Simulation summary

The reaction [C5H6O2]H* + HfCl4 → [C5H6O2]HfCl3* + HCl at a full inhibitor layer of acetylacetone (enol) (bound by Hacac → C5H7O2* + ½ H2; 2.5 per nm²) on bare ruthenium(0001) (surface cell area 1.57 nm²) was studied in r²SCAN+rVV10, where its reacting H-Cl distance at the transition state equals 1.35 Å, its reacting Hf-O distance at the transition state equals 2.16 Å, its reacting O-H distance at the transition state equals 1.63 Å and its reacting Hf-Cl distance at the transition state equals 2.74 Å.

gaseous Ge(NMe2)3(OiPr) was studied in PBE0-D3(BJ), where its dipole moment μ equals 0.95 D, its energy of the highest-lying occupied molecular orbital equals -5.83 eV, its calculated E_gap (HOMO-LUMO) equals 5.59 eV, its zero-point vibrational energy (ZPVE) equals 907.6 kJ mol⁻¹, its entropy at 298 K and standard pressure equals 613 J/(mol K) and its harmonic wavenumber of the strongest infrared band equals 2967 1/cm.

Ti(NH2)Cp adsorbed on N/Ti-terminated TiN(100) was studied in r²SCAN+rVV10//rev-vdW-DF2 (remark: the same calculation in rev-vdW-DF2 missed its lab check), where its formation energy relative to Ti(s), CH4(g), NH3(g) and H2(g) equals 3.57 eV.

Within LAK on r²SCAN geometries, an In atom (with a share of the trapped electrons; neighbours O at 2.15, 2.31, 2.35 and 2.40 Å; nearest metal Zn at 2.76 Å; 4.5 Å from the defect) at interstitial H (charge -1; as a hydroxyl; nearest metals Zn at 2.4 Å, Zn at 2.6 Å, In at 2.7 Å, In at 2.7 Å and Zn at 2.8 Å) in amorphous In-Ga-Zn oxide (In:Ga:Zn = 2:1:3) (remark: such values missed their lab check, which had only other elements; a learned potential made the glass; it may ionize in a larger cell; metals trap two of the electrons, and in HSE06 such forms are almost never as stable as charge +1; includes a lasting rearrangement of the glass) is found to have a quadrupole coupling constant C_Q of ¹¹⁵In of -354 MHz and an EFG asymmetry parameter η of 0.24.

Within ωB97M-V//ωB97X-D3(BJ) (ωB97X-V for some structures), the bimolecular gas-phase O-transfer step from Ru(C6H6) + N2O to RuO(C6H6) + N2 (remark: this method missed its lab check on activation energies; DFT didn't confirm the whole path) is found to have an enthalpy change from the isolated reactants to the transition state of step 2 of 2 on the S = 1 surface at 298 K of -72.1 kJ mol⁻¹.

the gas-phase ion-pair formation e⁻ + HfBr(NMe2)3 → Hf(NMe2)3⁺ + Br⁻ + e⁻ was studied in B2GP-PLYP-D3(BJ)//ωB97X-D3(BJ) (remark: not checked against measurements), where its thermochemical onset at 0 K equals 7.06 eV.

Within r²SCAN+rVV10, BH3 adsorbed on bare Ge(100), with buckled dimers (p(2×2)) (coverage 0.78 per nm², intact) (remark: this method missed its lab check; counts from the monomer, though the vapour can be largely dimers) is found to have an E_ads (negative for stable adsorption) of -1.49 eV.

Within B3LYP-D4/C-PCM, the intermediate in the aqueous cleavage of the Si-C bond of Si(CH2SiH3)2F-CH2SiH3 (a cluster model of SiC or SiCO) by OH⁻ (3 further explicit waters, etchant at 1 mol/L, associative path; at this point: adduct) is found to have an interatomic distance r(Si-C) for the bond to the departing group of 1.895 Å, a Si-O bond length (entering group) of 1.843 Å and an angle subtended at the central atom by the added group and the leaving group of 90 degrees.

gaseous Se(OEt)2 was studied in PBE0-D3(BJ), where its dipole moment μ equals 0.85 D, its energy of the highest-lying occupied molecular orbital equals -6.29 eV, its calculated E_gap (HOMO-LUMO) equals 5.57 eV, its zero-point vibrational energy (ZPVE) equals 370.1 kJ mol⁻¹, its entropy at 298 K and standard pressure equals 408 J/(mol K) and its harmonic wavenumber of the strongest infrared band equals 1069 1/cm.

Within HSE06, tetragonal Hf0.25Zr0.75O2 (P42/nmc) whose O sites are 6.25% vacant, uncompensated (no applied stress, one SQS realization with cell contents Zr24Hf8O60) (remark: not checked against measurements) is found to have a pseudocubic short-axis length of 5.058 Å, a second-longest pseudocubic lattice parameter of 5.067 Å and a longest pseudocubic axis of 5.173 Å.

wurtzite AlN with In on 16.7% of the cation sites ((0001) film at -1% biaxial strain, one quasi-random Al40In8N48 cell, uniform polarization reversal through the layered hexagonal structure) was studied in LDA (remark: not checked against measurements), where its transition-state energy for polarization switching, relative to the initial polar state equals 569.4 meV per formula unit, its E_reversed − E_initial (dopants fixed in place) equals 0.3 meV per formula unit and its spontaneous polarization Ps (half the switched charge along c) equals 137.0 μC cm⁻².

the gas-phase dissociative electron attachment e⁻ + CuH(hfac) → CuH⁻ + hfac (hfac: hexafluoroacetylacetonato) was studied in ωB97M-V//ωB97X-D3(BJ) (remark: not checked against measurements), where its thermochemical onset at 0 K equals 2.40 eV.

gaseous Al(NCO)2 (name: bis(isocyanato)aluminium) was studied in CCSD(T)//ωB97X-D3(BJ) (remark: not checked against measurements), where its vertical IP equals 8.66 eV, its IE_ad equals 7.60 eV, its vertical EA equals 1.91 eV, its EA (adiabatic) equals 2.48 eV and its vertical detachment energy of the anion equals 3.01 eV.

Within detailed balance with unit sticking on rev-vdW-DF2, MoBr3 adsorbed on the Mo(111) surface (remark: this method missed its lab check on binding energies; some starts fell apart, so it may be short-lived) is found to have a log10 of the desorption rate constant in s⁻¹ at 200 °C of -61.2, a log10 of the desorption rate constant in s⁻¹ at 300 °C of -47.3 and a log10 of the desorption rate constant in s⁻¹ at 400 °C of -37.7.

Within optB88-vdW on rev-vdW-DF2 geometries, an ordered monolayer of the amine C4H11N (R-NH2 → RNH2*, R = butyl) on bare (101)-oriented anatase TiO2 substrate (coverage 3.45 molecules nm⁻², 2 per surface cell) (remark: this kind of calculation missed its lab check; such changes were mostly too negative) is found to have a vacuum level shift ΔE_vac on coating, excluding band bending of -2.18 eV.

Within ωB97M-V//r²SCAN+rVV10, tetraisopropoxohafnium adsorbed on a full inhibitor layer of bis(dimethylamino)dimethylsilane (bound by SiMe2(NMe2)2 + H* → SiC4H12N* + C2H7N; 2.1 per nm²) on a-SiO2 (4.1 OH/nm²) (surface cell area 1.45 nm²) (remark: not checked against measurements; one patch of a glass that a learned potential made; the slab has a lower form) is found to have an E_ads of the molecule (negative = bound) of -1.25 eV.

thermal ALD of Rh on Rh(111) using sequential pulses of CpRh(cod), O2 and NH3 (doses: 10 Pa for 2 s then 100 Pa for 10 s then 100 Pa for 10 s, with 5 s purges, cod: 1,5-cyclooctadiene) was studied in a mean-field microkinetic model on r²SCAN+rVV10//rev-vdW-DF2 (worse than guessing on published processes) (remark: this model missed its lab check; the model has no sink for the precursor's carbon, so any that stays limits growth; the slab's lower magnetic state isn't used), where its T_min of the ALD window (scan range 50–400 °C) equals 225 °C.

an antiparallel bilayer of InSe in AbbA BaaB stacking (anion positions in capital letters, lowest atomic plane first) was studied in rev-vdW-DF2 (remark: not checked against measurements; sensitive to the choice of valence shells), where its interlayer separation measured between the facing planes of atoms equals 3.075 Å.

an isolated neutral H–Re atom pair (spin treatment: unrestricted, state: lowest found) was studied in scalar-relativistic r²SCAN, where its N↑ − N↓ at 0.7 Å separation equals 4, its N↑ − N↓ at 0.8 Å separation equals 4, its N↑ − N↓ at 0.9 Å separation equals 4, its N↑ − N↓ at 1 Å separation equals 4, its N↑ − N↓ at 1.1 Å separation equals 4 and its N↑ − N↓ at 1.2 Å separation equals 4.

Within ωB97M-V//r²SCAN+rVV10, the reaction Zn* + 2 Cl* + 2 CH3CN(g) → Zn vacancy + ZnCl2(CH3CN)2(g) at a top Zn atom (originally bonded to 4 Cl) on (100) facet of δ-ZnCl2 (1.82 nm² supercell) (remark: not checked against measurements) is found to have an overall reaction energy, normalized per atom removed of 1.41 eV.

Within r2SCAN, indium phosphide (F-43m) ((001)[100] shear loading, all other σij = 0) is found to have a strain energy at 21% shear strain of 160.5 meV/atom, a strain energy at 24.5% shear strain of 217.6 meV/atom, a strain energy at 28% shear strain of 283.0 meV/atom and a strain energy at 29.8% shear strain of 330.0 meV/atom.

the gas-phase reaction Ag(NMe2) → AgH + MeN=CH2 was studied in CCSD(T)//PBE0-D3(BJ) (remark: not checked against measurements), where its 298 K reaction enthalpy equals 35.9 kJ mol⁻¹.

Within ωB97M-V//PBE0-D3(BJ), the gas-phase reaction GaH2Br → GaH + HBr (remark: not checked against measurements) is found to have a 298 K reaction enthalpy of 186.4 kJ mol⁻¹, a reaction free energy at 298 K and 1 bar of 150 kJ mol⁻¹, a reaction free energy at 500 K and 1 bar of 125 kJ mol⁻¹ and a reaction free energy at 700 K and 1 bar of 101 kJ mol⁻¹.

A C atom (bonded to N and 3 C; C-N 1.46 Å, C-C 1.54 to 1.55 Å) of intact adsorbed W(NtBu)2(NMe2)2 on pristine (0001) facet of α-phase Al2O3 (adsorbed at an areal density of 0.73/nm²) was studied in HSE06 ΔSCF on r²SCAN+rVV10 geometries (remark: its lab check passed, but had no case like this), where its C 1s binding energy (referenced to the vacuum level of the adsorbate-free surface, calibrated to one measured line) equals 292.41 eV.